First-principles data

We ran B3LYP-D4/C-PCM on the first intermediate in the aqueous cleavage of the Si-N bond of Si(OSi(OH)3)(OH)2-NHSiH3 (a cluster model of nitride with silica on it) by F⁻ (3 further explicit waters, etchant at 1 mol/L, associative path; at this point: adduct) and found that its Si-N distance (bond to the leaving group) is 1.733 Å, its Si-F distance (new bond) is 1.777 Å and its angle between the new bond and the bond to the leaving group is 88 degrees.
When TS3 for Si–N cleavage by HF in the SiCN cluster model Si(NH2)3-NHSi(CH3)3 in aqueous solution (3 further explicit waters, etchant at 1 mol/L, associative path; at this point: H transfer) is calculated with B3LYP-D4/C-PCM, the Si-N distance (bond to the leaving group) is 1.883 Å and the magnitude of the imaginary frequency is 1058 cm-1.
We ran B3LYP-D4/C-PCM on the first transition state in the aqueous cleavage of the Si-N bond of Si(NH2)(OH)2-N(SiH3)2 (a cluster model of silicon nitride) by acid hydrolysis with H3O⁺ (3 further explicit waters, etchant at 1 mol/L, associative path; at this point: Si-O forms) and found that its Si-N distance (bond to the leaving group) is 1.707 Å, its magnitude of the imaginary frequency is 72 cm-1, its Si-O distance (forming bond) is 2.602 Å and its angle between the forming bond and the bond to the leaving group is 84 degrees.
When the second intermediate in the aqueous cleavage of the Si-N bond of Si(NHSiH3)2F-NHSiH3 (a cluster model of silicon nitride) by NH2OH (by its O) (3 further explicit waters, etchant at 1 mol/L, associative path; at this point: adduct) is calculated with B3LYP-D4/C-PCM, the Si-N distance (bond to the leaving group) is 1.724 Å, the Si-O distance (new bond) is 1.778 Å and the angle between the new bond and the bond to the leaving group is 96 degrees.
We ran B3LYP-D4/C-PCM on the second intermediate in the aqueous cleavage of the Si-N bond of Si(NH2)2(OH)-N(SiH3)2 (a cluster model of silicon nitride) by acid hydrolysis with H3O⁺ (3 further explicit waters, etchant at 1 mol/L, associative path; at this point: adduct) and found that its Si-N distance (bond to the leaving group) is 1.755 Å.
We ran B3LYP-D4/C-PCM on the second transition state for Si-N bond cleavage in the silicon nitride cluster model Si(NH2)2F-N(SiH3)2 by H3PO4 in water (3 further explicit waters, etchant at 1 mol/L, associative path; at this point: 2 H transfers) and found that its Si-N distance (bond to the leaving group) is 1.736 Å and its magnitude of the imaginary frequency is 216 cm-1.
We ran B3LYP-D4/C-PCM on the third transition state in the aqueous cleavage of the Si-N bond of Si(NH2)2F-NHSiH3 (a cluster model of silicon nitride) by acid hydrolysis with H3O⁺ (no further explicit waters, etchant at 1 mol/L, associative path; at this point: Si-N breaks) and found that its Si-N distance (bond to the leaving group) is 3.097 Å and its magnitude of the imaginary frequency is 142 cm-1.
We ran B3LYP-D4/C-PCM on the third transition state in the aqueous cleavage of the Si-N bond of Si(NH2)F2-NH2 (a cluster model of silicon nitride) by water (3 further explicit waters, in pure water, associative path; at this point: 2 H transfers) and found that its Si-N distance (bond to the leaving group) is 1.785 Å and its magnitude of the imaginary frequency is 737 cm-1.